formula  symmetry  case  theory  remark  result
amorphous In-Zn oxide (In:Zn = 2:1)  -  Zn atom (bonded to 4 O at 1.93 to 2.05 Å), defect-free, quenched sample 4  r²SCAN  such values missed their lab check; a learned potential made the glass  ⁶⁷Zn quadrupolar coupling constant C_Q 20.9 MHz; electric-field-gradient (EFG) asymmetry η 0.89
HfSi2  Cmcm  free-standing 0.58 nm diameter [100] nanowire, 6 atoms per repeat, as Hf2Si4, in a competing spin state with moments of up to 0.15 μB that sum to 0.36 μB  r²SCAN  magnetic here, unlike the bulk, perhaps spuriously  E − E_ref per 6-atom cell (ref. = spin state with local moments up to 0.16 μB and a summed moment of 0.46 μB) -0.015 eV
AlN  -  vacancy-beryllium pair (Va_Al–Be_Al), charge -1, spin 3/2, about Cs symmetry, nucleus: N with 3 Al at 1.87 Å, 3.44 Å from the atom with the most spin  r2SCAN on HSE06 geometries  a state with opposed spins is lower; the ground state is unsure  quadrupolar coupling constant C_Q for nitrogen-14 5.03 MHz; integrated spin magnetization in the atom's Voronoi volume 0.748 electrons
a-InGaZnO (In:Ga:Zn = 1:1:4)  -  O atom (neighbours Ga at 1.85 Å (which has 4 O), Zn at 1.97 Å (3 O), In at 2.10 Å (5 O); 2.73 Å from the defect) at an O vacancy holding one H (charge +1; as H on metal; the missing O was bonded to 1 In and 2 Zn; nearest metals Zn at 1.7 Å, Zn at 1.7 Å, Zn at 2.8 Å, In at 3.0 Å and In at 3.3 Å)  HSE06 on r2SCAN geometries  such values missed their lab check; a learned potential made the glass; includes a lasting rearrangement of the glass  NQCC C_Q for ¹⁷O 4.45 MHz; electric-field-gradient (EFG) asymmetry η 0.83
amorphous Ga-Zn-O with Ga:Zn = 5:1  -  O atom (bonded to 2 Ga and 1 Zn; 3.71 Å from the defect) at an O vacancy holding one H (charge -1; as H on metal; the missing O was bonded to 3 Ga; nearest metals Ga at 1.8 Å, Ga at 1.8 Å, Ga at 1.9 Å, Zn at 3.6 Å and Ga at 3.6 Å)  r²SCAN  such values missed their lab check; a learned potential made the glass; metals trap two of the electrons  NQCC C_Q for ¹⁷O 5.11 MHz; electric-field-gradient (EFG) asymmetry η 0.71
beta-Si3N4  P63/m  oxygen-hafnium pair (O_N–Hf_Si), charge -3, on the N site with 3 Si at 1.73 to 1.74 Å, atom: Hf with 1 O at 1.99 Å and 3 N at 2.08 to 2.22 Å, part of the defect  HSE06 ΔSCF on r2SCAN geometries  such values missed their lab check, which had only other elements; the frozen core may make Hf's shifts 10 to 20% too large  Hf 4f core-level binding energy shift relative to substitutional Hf on the Si site in charge state 0 -2.18 eV
Sb2Te3  -  Te recoil, tetradymite-type (R-3m), 6-fold Sb coordination of the PKA, 140 atoms, 0 K, r2SCAN+rVV10 lattice constants, PKA launched ~3° from the bond vector to one neighbour, 3° from the nearest PKA→neighbour bond vector, polar angle 132° from c, passing 0.2 Å from the Sb atom 3.2 Å along its path, one run with E_PKA = 9.09 eV  r2SCAN molecular dynamics  -  recoil atom kinetic energy after 881.56 fs 0.01 eV
HF adsorbed on Al-terminated RuAl(100) precovered with 14.9 F per nm²  -  1.07 nm² cell  RPBE//rev-vdW-DF2  the same calculation in rev-vdW-DF2 missed its lab check on clean surfaces; the surface itself rearranges; an adsorbed state may be short-lived  coverage-induced change in adsorption energy from the clean surface (positive if weaker) -0.01 eV
a-InGaZnO (In:Ga:Zn = 4:1:1)  -  O atom (bonded to 1 In, 1 Ga and 1 Zn; 3.91 Å from the defect) at interstitial H (charge +1; as a hydroxyl; nearest metals Zn at 2.5 Å, In at 2.6 Å, In at 2.6 Å, In at 3.3 Å and Zn at 3.4 Å)  LAK on r2SCAN geometries  such values missed their lab check; a learned potential made the glass  NQCC C_Q for ¹⁷O 4.25 MHz
monoclinic ZnGaInO4  P2/m  fluorine-silicon pair (F_i–Si_Ga), no cation disorder, net spin moment 1 μB in charge state +1 and 0 μB in charge state 0, charge state 0 being a metastable configuration  DD-r2SCAN  the same atoms are lower as another defect  ΔQ (+1/0) 7.68 amu^½ Å; ΔR_max between charge states +1 and 0 0.73 Å
Ga7AlAs8  F-43m  interstitial Pd, an ordered alloy, with the pure elements as reservoirs  rev-vdW-DF2 with HSE06 band edges  a lower state may be missing; not checked against measurements  formation energy (E_F = E_g/2) 1.23 eV; favoured charge state with the Fermi energy at the middle of the band gap 0.00 e
hexagonal WC  P-6m2  vacancy-assisted platinum migration, on the W sublattice, in a pair with one W vacancy  RPBE on r2SCAN geometries  not checked against measurements  vacancy–solute binding energy, positive for attraction 0.92 eV
Si-H bond cleavage in Si(SiH3)3-H (Si cluster model) by aqueous HF  -  2 additional explicit water molecules, 1 M etchant, associative mechanism  r2SCAN-D4/SMD//B3LYP-D4  this method missed its lab check; in ωB97M-V/SMD it lies below a neighboring minimum, so is no barrier from that side  ΔG_TS1 vs. isolated reactants (Si–F bond making plus 2 H transfers, T = 25 °C) 110.0 kJ mol⁻¹
SiH2Cl2 on clean TaC(100)  -  coverage 0.78 per nm², reacted: split into SiH2Cl (on C and Ta) and Cl (on Ta), 1 Si-Cl bond opened  rev-vdW-DF2  the same calculation in r2SCAN+rVV10 missed its lab check; other products may be lower  reactive adsorption energy relative to the gas-phase molecule (negative = exothermic) -1.78 eV
H2O2* → OOH* + H* on Rh(111) already carrying 11.9 × 10¹⁴ O adatoms/cm²  -  surface cell area 1.01 nm²  r2SCAN+rVV10//rev-vdW-DF2  not checked against measurements; the layer rearranges into a higher form than its reference, and a lower one may exist; an adsorbed state may be short-lived; the slab's lower magnetic state isn't used  Δ_rE for separately adsorbed species 0.94 eV
Nb ad-cluster of 2 atoms on Pt(111)  -  lowest-energy geometry found, no chemical reaction with the support  PBEsol  the same calculation in r2SCAN+rVV10 missed its lab check; the program warned about an electronic state  E_b/n relative to isolated gas-phase atoms (positive = bound) 7.23 eV